At the PET-OMat-S (machine-learned potential) level, Mg₃Sc₄Zr in P4/mmm, no. 123 shows an elastic constant C44 of 46.32 GPa, a Poisson's ratio (Voigt–Reuss–Hill average) of 0.272, a longitudinal wave speed c_L in a polycrystal of 5.409 km s⁻¹, a shear sound speed (polycrystalline) of 3.029 km s⁻¹ and a Θ_D (elastic) of 349.7 K. According to DFT-PBEsol, MgHg₂Te₃ in Cmc2₁, no. 36 has a softest optical mode frequency at q = 0 (negative if unstable) of 20.13 cm^-1, a κ_l,avg (300 K) of 0.773 W m⁻¹ K⁻¹ and an isotropic average of the lattice thermal conductivity tensor at 300 K in the absence of isotopic disorder of 0.775 W m⁻¹ K⁻¹. According to DFT (r2SCAN), PbGe₆Si in P3m1, no. 156 (remark: without LO-TO splitting) has an ω_max(Γ) of 361 cm^-1. At the DFT (r2SCAN) level, Y₃CuSi₂Al₃ in P6̄2m, no. 189 (at the lattice parameters of Y₃CuGa₂Al₃) shows an avg. NN distance r_NN of 2.737 Å and a mean Si-site bond distance (CN = 9) of 2.904 Å. According to hybrid DFT (HSE06), Y3Al2InN6 in C2/m has a heat of formation of -1.05 eV per atom. According to DFT (r2SCAN), SrZn₂InSi in I4mm, no. 107 has a DOS near E_F (about ±0.2 eV) of 0.218 states/eV per atom, an isotropically averaged Drude plasma energy of 4.591 eV, an in-plane Drude plasma frequency of 5.255 eV, a Drude ħω_p (c-axis component) of 2.828 eV, a direction-averaged ρλ of 22.44 10⁻¹⁶ Ω m² and an in-plane ρλ product of 17.41 10⁻¹⁶ Ω m². According to PET-MAD-S 1.6 (machine-learned potential), ordered K₂Se₀.₅Te₀.₅ in P4/mmm, no. 123 has a heat of formation of -1.28 eV per atom. At the hybrid DFT (HSE06) level, Zr₂TaSi₂ in P4/mbm, no. 127 (remark: doubtful: it includes the strain energy of another functional's geometry) shows a heat of formation of -0.95 eV per atom.